First-principles data

Q: What does r2SCAN+SOC give for the neutral Zr vacancy (site 2 of 3) in monoclinic Zr₃TaWC₅ (space group Cm) (30-atom cell, from the pure elements) (remark: doubtful: it includes the strain energy of another functional's geometry)?
A: The defect formation enthalpy ΔH_f is 8.79 eV.

Q: What does r2SCAN give for a neutral Al vacancy (site 1 of 3) in Al7P4Sb3 (space group R3) (42-atom cell, from the pure elements)?
A: The defect formation enthalpy ΔH_f is 4.87 eV.

Task: estimate the HSE06 result for the neutral Sb vacancy in tetragonal Ba₂AgSbO₆ (space group I4/m) (50-atom cell, from the pure elements).
Answer: defect formation enthalpy ΔH_f 11.14 eV

Q: What does HSE06 give for a neutral C vacancy in Hf4CN3 (space group P4/mmm) (32-atom cell, from the pure elements) (remark: doubtful: it includes the strain energy of another functional's geometry)?
A: The defect formation enthalpy ΔH_f is 1.95 eV.

Task: estimate the PET-OMat-S (machine-learned potential) result for the neutral Ge vacancy (next to 4 Si) in orthorhombic GeSi₂ (space group Fmmm) (60-atom cell, Si-rich) (remark: doubtful: this method may have relaxed the cell to another structure than the given one).
Answer: defect formation enthalpy ΔH_f 3.33 eV

Task: estimate the PBEsol result for the neutral O vacancy (site 5 of 6) in triclinic SrBiNO₅ (space group P1) (32-atom cell, from the pure elements).
Answer: defect formation enthalpy ΔH_f 3.87 eV

Task: estimate the r2SCAN+SOC result for the neutral Ti self-interstitial in monoclinic ZrTiSb₂ (space group P2₁) (32-atom cell, from the pure elements) (remark: doubtful: it includes the strain energy of another functional's geometry).
Answer: defect formation enthalpy ΔH_f 2.85 eV

Task: estimate the LDA result for neutral S on the Te site in orthorhombic MgCdSTe (space group Pmm2) (32-atom cell, from the pure elements).
Answer: defect formation enthalpy ΔH_f -0.94 eV

Q: What does PET-OMAD-S (machine-learned potential) give for neutral Cu in an interstitial position in tetragonal In₂Ga₃N₅ (space group I4̄m2) (50-atom cell, from the pure elements)?
A: The defect formation enthalpy ΔH_f is 2.78 eV.

Q: What does HSE06 give for the neutral Te vacancy (site 2 of 7) in monoclinic Hg₄Zn₃Te₇ (space group Cm) (42-atom cell, from the pure elements) (remark: doubtful: it includes the strain energy of another functional's geometry)?
A: The defect formation enthalpy ΔH_f is 2.04 eV.

Task: estimate the PBEsol result for neutral O in an interstitial position in tetragonal MgPd₁₄In (space group P4/mmm) (32-atom cell, from the pure elements).
Answer: defect formation enthalpy ΔH_f 0.50 eV

Q: What does PBEsol give for the neutral Rb vacancy in tetragonal RbCuCl₃ (space group I4/mmm) (40-atom cell, from the pure elements)?
A: The defect formation enthalpy ΔH_f is 4.56 eV.

Task: estimate the r2SCAN+rVV10 result for the neutral Tl vacancy (site 2 of 2) in monoclinic CsRbTl₂I₄ (space group P2/m) (32-atom cell, from the pure elements).
Answer: defect formation enthalpy ΔH_f 2.35 eV

Q: What does TM give for neutral Ir on the In site in tetragonal IrInO₄ (space group I4₁md) (24-atom cell, from the pure elements) (remark: doubtful: it includes the strain energy of another functional's geometry)?
A: The defect formation enthalpy ΔH_f is 1.37 eV.

Task: estimate the PBEsol result for a neutral Au vacancy in LaAuN (space group P4/nmm) (24-atom cell, from the pure elements).
Answer: defect formation enthalpy ΔH_f 0.88 eV

Q: What does WC give for neutral N in an interstitial position in tetragonal MnPt₇Ge₂Bi₂ (space group I4/mmm) (24-atom cell, from the pure elements) (remark: doubtful: it includes the strain energy of another functional's geometry)?
A: The defect formation enthalpy ΔH_f is 1.02 eV.

Q: What does HSE06 give for a neutral O interstitial in Sr2OsO6 (space group P-3) (27-atom cell, from the pure elements) (remark: doubtful: it includes the strain energy of another functional's geometry)?
A: The defect formation enthalpy ΔH_f is 1.43 eV.

Q: What does PBEsol give for the neutral Co vacancy in orthorhombic CuCoNiO₄ (space group Imma) (28-atom cell, from the pure elements) (remark: doubtful)?
A: The defect formation enthalpy ΔH_f is 3.95 eV.

Q: What does r2SCAN+D3(BJ) give for the neutral Te vacancy (site 1 of 4) in monoclinic Zr₃TiTe₈ (space group C2/m) (24-atom cell, from the pure elements)?
A: The defect formation enthalpy ΔH_f is 2.81 eV.

Task: estimate the r2SCAN result for the neutral Ta vacancy (site 2 of 2) in trigonal HfTaNbN₃ (space group P3m1) (48-atom cell, from the pure elements).
Answer: defect formation enthalpy ΔH_f 1.99 eV

Task: estimate the AM05 result for neutral Mo on the Ag site in tetragonal Mo₅Ag₂ (space group I4/mmm) (35-atom cell, Ag-rich) (remark: doubtful: it includes the strain energy of another functional's geometry).
Answer: defect formation enthalpy ΔH_f -0.99 eV

Q: What does r2SCAN+SOC give for the neutral As vacancy (site 1 of 2) in rhombohedral La₈As₄PSe₃ (space group R3̄m) (32-atom cell, from the pure elements) (remark: doubtful: it includes the strain energy of another functional's geometry)?
A: The defect formation enthalpy ΔH_f is 4.32 eV.

Q: What does PBEsol give for neutral La on the Zr site in monoclinic LaZr₂CrN₄ (space group P2₁/m) (32-atom cell, from the pure elements)?
A: The defect formation enthalpy ΔH_f is 2.49 eV.

Task: estimate the HSE06 result for a neutral Au-on-In antisite (next to 1 Ag and 8 Au) in Au6AgIn3 (space group P21/m) (40-atom cell, from the pure elements) (remark: doubtful: it includes the strain energy of another functional's geometry).
Answer: defect formation enthalpy ΔH_f 0.62 eV

Q: What does PET-OMAD-S (machine-learned potential) give for a neutral H interstitial in HfPt6Cu (space group P4/mmm) (32-atom cell, from the pure elements)?
A: The defect formation enthalpy ΔH_f is 0.17 eV.

Q: What does SOGGA11 give for the neutral In vacancy (site 1 of 4) in monoclinic In₄Ga₃P₇ (space group Cm) (42-atom cell, from the pure elements) (remark: doubtful: it includes the strain energy of another functional's geometry)?
A: The defect formation enthalpy ΔH_f is 3.58 eV.

Task: estimate the PBEsol result for the neutral S vacancy in cubic HfS₂ (space group Fd3̄m) (24-atom cell, S-rich).
Answer: defect formation enthalpy ΔH_f 3.40 eV

Q: What does r2SCAN give for the neutral Se vacancy (site 1 of 2) in orthorhombic Cd₂SSe (space group I2₁2₁2₁) (32-atom cell, from the pure elements)?
A: The defect formation enthalpy ΔH_f is 3.03 eV.

Q: What does PBEsol give for the neutral W vacancy (next to 4 Mo, 2 Ta and 2 W) in monoclinic Ta₄W₃Mo₄ (space group C2/m) (44-atom cell, from the pure elements)?
A: The defect formation enthalpy ΔH_f is 4.19 eV.

Q: What does r2SCAN+rVV10 give for the neutral Bi vacancy in tetragonal YCu₂Bi₂Te₂O₄ (space group I4/mmm) (33-atom cell, from the pure elements) (remark: doubtful: it includes the strain energy of another functional's geometry)?
A: The defect formation enthalpy ΔH_f is 5.07 eV.

Q: What does SOGGA11 give for neutral Ti on the Au site in tetragonal TiAu₂Sn (space group P4/mmm) (32-atom cell, from the pure elements) (remark: doubtful: it includes the strain energy of another functional's geometry)?
A: The defect formation enthalpy ΔH_f is -0.41 eV.

Task: estimate the PBEsol result for a neutral H interstitial in GaAl6As6Sb (space group Cm) (42-atom cell, from the pure elements).
Answer: defect formation enthalpy ΔH_f 1.38 eV